DFT results

Crystal & Case & Functional & Remark & Barrier height to the tetragonal (t) phase [meV per formula unit] \\
\hline
polar orthorhombic (Pca21) Hf0.5Zr0.5O2 with Ga on 12.5% of the cation sites and compensating vacancies on 3.12% of the O sites & (001) film at 0% biaxial strain, one quasi-random Hf14Zr14Ga4O62 cell, uniform polarization reversal through the tetragonal structure & r2SCAN+rVV10 & not checked against measurements; the tetragonal structure is distorted; the reversed state isn't stable & 11.6 \\